Simulation summary

Compound; Symmetry; System; Functional; Result
Co2Ni13; P-1; -; r²SCAN; "elastic modulus c45 39.8 GPa; elastic modulus c46 -2.5 GPa; elastic modulus c56 0.2 GPa"
Au7GaBi2; P-4m2; -; r²SCAN; "average Au Bader charge -0.30 e; average Ga Bader charge 0.68 e; average Bi Bader charge 0.71 e"
1:2 ordered perovskite Ca3MgNb2O9; -; -; r2SCAN shifted to the HSE06 gap; "589 nm index of refraction with vibration direction nearly normal to (001) 2.08; index of refraction at 4° to the a-axis for a wavelength of 589 nm 2.11; index of refraction along b at a wavelength of 589 nm 2.11"
K2PdH4; I4/mmm; -; r2SCAN shifted to the HSE06 gap; "refractive index perpendicular to the c axis at 589 nm 1.79; index of refraction for c-polarized light (589 nm) 1.75"
YMgZr2Ir4; R-3m; -; r²SCAN; "interband imaginary permittivity ε″ at 0.5 eV 76; interband imaginary permittivity ε″ at 0.75 eV 44; interband imaginary permittivity ε″ at 1 eV 36; interband imaginary permittivity ε″ at 1.25 eV 24; interband imaginary permittivity ε″ at 1.5 eV 20; interband imaginary permittivity ε″ at 2 eV 13"
SrHg2Sn2; C2/m; -; r²SCAN; K_0 43 GPa
La3NiAl5; P-62m; -; r²SCAN; "σ_abs/V for a small spherical nanoparticle in water at λ = 400–700 nm 13 μm²/μm³; σ_abs/V for a small spherical nanoparticle in water at λ = 700–1350 nm 4.2 μm²/μm³"
NaMn(CN)3; R-3; -; r²SCAN; "d_NN(C–N) 1.17 Å; d_NN(Mn–C) 1.93 Å; d_NN(Mn–N) 2.20 Å; d_NN(Na–N) 2.45 Å"
CrFeAl; I4mm; -; r²SCAN; "Cr 3d contribution to N(E_F) in states per eV per Cr atom 0.90; Fe 3d contribution to N(E_F) in states per eV per Fe atom 0.76; Al 3p contribution to N(E_F) in states per eV per Al atom 0.15"
Zr4InC2; R-3m; -; r²SCAN; "d_NN(Zr–C) 2.28 Å; d_NN(Zr–In) 3.19 Å"
W5Mo; Cmmm; -; r²SCAN; density of states at the Fermi energy 0.43 per eV per atom
Y3FeGa3Sn2; P-62m; 119Sn Mössbauer spectrum; r²SCAN; Sn Mössbauer isomer shift with respect to CaSnO3 or SnO2 1.86 mm/s
CuAlCr4Se8; F-43m; -; r²SCAN; "V_zz at the Cu nucleus 0.00 ×10²¹ V/m²; V_zz at the Al nucleus 0.00 ×10²¹ V/m²; V_zz at the Cr nucleus -0.84 ×10²¹ V/m²; EFG asymmetry parameter η at the Cr site 0.00; magnitude of e²qQ/h at the Cr site 3.06 MHz; highest ν_NQR(Cr) 1.53 MHz"
Mg2Rh6N; Fm-3m; -; r²SCAN; "interband imaginary permittivity ε″ at 3 eV 11; interband imaginary permittivity ε″ at 5 eV 7.4"
LaYTi2O6; Pmc2_1; -; HSE06; largest magnitude of the magnetisation integrated over one Ti-centred atomic sphere 0.67 μ_B
Hf2VFeAl2; Amm2; -; r²SCAN; "μ_0M_s 0.19 T; spin polarization ratio at the Fermi level -5 %"
SrMg2Rh; Cmcm; -; r²SCAN; "L* 82; CIE 1976 a* coordinate 0.00; b* value 2; C*_ab 2"
Cs2RbVCl6; Fm-3m; -; r2SCAN+U+rVV10; "N_v at 300 K 6.8e+20 cm^-3; energy separation to the next valence band of the same spin 0.00 eV; energy separation between the spin-up and spin-down valence-band maxima 0.94 eV"
Pd4GaSn2; P1; 119Sn Mössbauer spectrum; r²SCAN; average isomer shift relative to CaSnO3 or SnO2 1.83 mm/s
Tm2Cu(SO4)2(TeO3)2; P-1; -; r2SCAN+U; "d_NN(S–O) 1.46 Å; d_NN(Te–O) 1.88 Å; d_NN(Cu–O) 1.94 Å; d_NN(Tm–O) 2.22 Å"
C10H14N3O8P; P-1; -; r2SCAN+rVV10; formation energy per atom -0.26 eV/atom
Na2ReCl6; R-3; -; r2SCAN+rVV10; "V_zz at the Na nucleus 0.35 ×10²¹ V/m²; EFG asymmetry parameter η at the Na site 0.01; magnitude of e²qQ/h at the Na site 0.870 MHz; highest ν_NQR(Na) 0.435 MHz; V_zz at the Re nucleus -0.23 ×10²¹ V/m²; EFG asymmetry parameter η at the Re site 0.97"
CsInVCl6; P312; -; HSE06; calculated E_g (direct) 2.95 eV
Ag2Ni3F8; C2/m; -; r2SCAN+U; Weiss constant θ 8.0 K